Computed values

We ran DFT-LDA on cubic TiV3N4 (Pm-3m, #221) (remark: doubtful: the cell and its end members may not have kept one structure) and found that its alloy formation enthalpy from the Fm-3m parent compounds TiN and VN is 4.668 meV/atom.